With HSE06 with spin–orbit coupling, we obtain for p-type carriers in Y2Zr2O7 pyrochlore a 600 K Seebeck coefficient when doped to 1e+18 carriers per cubic centimeter of 799 μV K⁻¹, a 600 K Seebeck coefficient when doped to 1e+19 carriers per cubic centimeter of 601 μV K⁻¹, a 600 K Seebeck coefficient when doped to 1e+20 carriers per cubic centimeter of 403 μV K⁻¹ and a 600 K Seebeck coefficient when doped to 1e+21 carriers per cubic centimeter of 206 μV K⁻¹.

Calculations on p-type carriers in RbSb2(PO4)(SO4)2 (space group P-1, No. 2) with r2SCAN with spin–orbit coupling yield a 600 K Seebeck coefficient when doped to 1e+18 carriers per cubic centimeter of 748 μV K⁻¹, a 600 K Seebeck coefficient when doped to 1e+19 carriers per cubic centimeter of 549 μV K⁻¹, a 600 K Seebeck coefficient when doped to 1e+20 carriers per cubic centimeter of 350 μV K⁻¹ and a 600 K Seebeck coefficient when doped to 1e+21 carriers per cubic centimeter of 151 μV K⁻¹.

Calculations on holes in Ba2SrUO6 (space group P21/c) with HSE06 with spin–orbit coupling yield a 600 K Seebeck coefficient when doped to 1e+18 carriers per cubic centimeter of 810 μV K⁻¹, a 600 K Seebeck coefficient when doped to 1e+19 carriers per cubic centimeter of 612 μV K⁻¹, a 600 K Seebeck coefficient when doped to 1e+20 carriers per cubic centimeter of 414 μV K⁻¹ and a 600 K Seebeck coefficient when doped to 1e+21 carriers per cubic centimeter of 218 μV K⁻¹.

Calculations on electrons in NaZnP (space group P4/nmm) with HSE06 with spin–orbit coupling yield a 600 K Seebeck coefficient when doped to 1e+18 carriers per cubic centimeter of -502 μV K⁻¹, a 600 K Seebeck coefficient when doped to 1e+19 carriers per cubic centimeter of -308 μV K⁻¹, a 600 K Seebeck coefficient when doped to 1e+20 carriers per cubic centimeter of -139 μV K⁻¹ and a 600 K Seebeck coefficient when doped to 1e+21 carriers per cubic centimeter of -88 μV K⁻¹.

With HSE06 with spin–orbit coupling, we obtain for mobile electrons in La5Pb3P (space group P63/mcm, No. 193) a 600 K Seebeck coefficient when doped to 1e+18 carriers per cubic centimeter of -31 μV K⁻¹, a 600 K Seebeck coefficient when doped to 1e+19 carriers per cubic centimeter of -35 μV K⁻¹, a 600 K Seebeck coefficient when doped to 1e+20 carriers per cubic centimeter of -70 μV K⁻¹ and a 600 K Seebeck coefficient when doped to 1e+21 carriers per cubic centimeter of -72 μV K⁻¹.

Calculations on electrons in AuSnAs (space group C2) with r2SCAN with spin–orbit coupling (remark: The undoped crystal's own electrons and holes change the coefficient by 10 μV/K or more up to 10¹⁹ per cm³ at 300 K, up to 10²⁰ at 600 K and up to 10²⁰ at 900 K, and the second set's often at heavier doping and lower temperature too. Those values hang on the gap, and on giving electrons and holes the same relaxation time. r2SCAN usually makes a gap too narrow. HSE06 gives these bands a gap of 0.14 eV) yield a 600 K Seebeck coefficient when doped to 1e+18 carriers per cubic centimeter of -51 μV K⁻¹, a 600 K Seebeck coefficient when doped to 1e+19 carriers per cubic centimeter of -96 μV K⁻¹, a 600 K Seebeck coefficient when doped to 1e+20 carriers per cubic centimeter of -188 μV K⁻¹ and a 600 K Seebeck coefficient when doped to 1e+21 carriers per cubic centimeter of -78 μV K⁻¹.

With r2SCAN with spin–orbit coupling, we obtain for holes in Ca3SnH2 (space group Cmcm) (remark: The undoped crystal's own electrons and holes change the coefficient by 10 μV/K or more up to 10¹⁹ per cm³ at 600 K and up to 10²⁰ at 900 K, and the second set's often at heavier doping and lower temperature too. Those values, of which some even have their sign reversed, hang on the gap, and on giving electrons and holes the same relaxation time. r2SCAN usually makes a gap too narrow. HSE06 gives these bands a gap of 0.51 eV) a 600 K Seebeck coefficient when doped to 1e+18 carriers per cubic centimeter of -14 μV K⁻¹, a 600 K Seebeck coefficient when doped to 1e+19 carriers per cubic centimeter of 359 μV K⁻¹, a 600 K Seebeck coefficient when doped to 1e+20 carriers per cubic centimeter of 221 μV K⁻¹ and a 600 K Seebeck coefficient when doped to 1e+21 carriers per cubic centimeter of 117 μV K⁻¹.

Calculations on mobile electrons in Sb2SeS2 (space group Pnma, No. 62) with r2SCAN with spin–orbit coupling (remark: The undoped crystal's own electrons and holes change the coefficient by 10 μV/K or more up to 10¹⁸ per cm³ at 600 K and up to 10¹⁹ at 900 K, and the second set's often at heavier doping and lower temperature too. Those values hang on the gap, and on giving electrons and holes the same relaxation time. r2SCAN usually makes a gap too narrow. HSE06 gives these bands a gap of 0.73 eV) yield a 600 K Seebeck coefficient when doped to 1e+18 carriers per cubic centimeter of -531 μV K⁻¹, a 600 K Seebeck coefficient when doped to 1e+19 carriers per cubic centimeter of -451 μV K⁻¹, a 600 K Seebeck coefficient when doped to 1e+20 carriers per cubic centimeter of -262 μV K⁻¹ and a 600 K Seebeck coefficient when doped to 1e+21 carriers per cubic centimeter of -74 μV K⁻¹.

With r2SCAN with spin–orbit coupling, we obtain for mobile electrons in Hg2CdSe3 (space group Cc, No. 9) (remark: The undoped crystal's own electrons and holes change the coefficient by 10 μV/K or more up to 10¹⁸ per cm³ at 300 K, up to 10¹⁸ at 600 K and up to 10¹⁹ at 900 K, and the second set's often at heavier doping and lower temperature too. Those values hang on the gap, and on giving electrons and holes the same relaxation time. r2SCAN can close a real gap) a 600 K Seebeck coefficient when doped to 1e+18 carriers per cubic centimeter of -70 μV K⁻¹ and a 600 K Seebeck coefficient when doped to 1e+19 carriers per cubic centimeter of -79 μV K⁻¹.

With HSE06 with spin–orbit coupling, we obtain for mobile electrons in Sc2(CN2)3 (space group R-3c, No. 167) a 600 K Seebeck coefficient when doped to 1e+18 carriers per cubic centimeter of -808 μV K⁻¹, a 600 K Seebeck coefficient when doped to 1e+19 carriers per cubic centimeter of -610 μV K⁻¹, a 600 K Seebeck coefficient when doped to 1e+20 carriers per cubic centimeter of -412 μV K⁻¹ and a 600 K Seebeck coefficient when doped to 1e+21 carriers per cubic centimeter of -214 μV K⁻¹.

Calculations on p-type carriers in Sc2TeS2 (space group Immm, No. 71) with r2SCAN with spin–orbit coupling (remark: The undoped crystal's own electrons and holes change the coefficient by 10 μV/K or more up to 10¹⁸ per cm³ at 900 K, and the second set's often at heavier doping and lower temperature too. Those values hang on the gap, and on giving electrons and holes the same relaxation time. r2SCAN usually makes a gap too narrow. HSE06 gives these bands a gap of 1.43 eV) yield a 600 K Seebeck coefficient when doped to 1e+18 carriers per cubic centimeter of 480 μV K⁻¹, a 600 K Seebeck coefficient when doped to 1e+19 carriers per cubic centimeter of 287 μV K⁻¹, a 600 K Seebeck coefficient when doped to 1e+20 carriers per cubic centimeter of 134 μV K⁻¹ and a 600 K Seebeck coefficient when doped to 1e+21 carriers per cubic centimeter of 76 μV K⁻¹.

With DFT-HSE06, we obtain for p-type carriers in double perovskite Ba2HoNbO6 a 600 K Seebeck coefficient when doped to 1e+18 carriers per cubic centimeter of 816 μV K⁻¹, a 600 K Seebeck coefficient when doped to 1e+19 carriers per cubic centimeter of 618 μV K⁻¹, a 600 K Seebeck coefficient when doped to 1e+20 carriers per cubic centimeter of 420 μV K⁻¹ and a 600 K Seebeck coefficient when doped to 1e+21 carriers per cubic centimeter of 223 μV K⁻¹.